Simulation summary

Within r2SCAN with half a core hole, an O atom (of a hydroxyl; neighbours Ga at 1.94 Å (which has 5 O), In at 2.29 Å (6 O), In at 2.62 Å (6 O); H at 0.972 Å; 0.97 Å from the defect) at interstitial H (charge +1; as a hydroxyl; nearest metals Ga at 2.5 Å, In at 2.7 Å, Ga at 2.9 Å, In at 3.1 Å and Zn at 3.1 Å) in a-InGaZnO$_4$ (cooling rate 3 K/ps) (1 eV broadening, energy scale calibrated to ZnO's measured peak) (remark: not checked against measurements; a learned potential made the glass) is found to have an O K-edge σ$_{abs}$ at peak 1 of 2 of 0.97 Mb and a cross section at the 2nd of 2 maxima in the O K-edge NEXAFS of 1.42 Mb.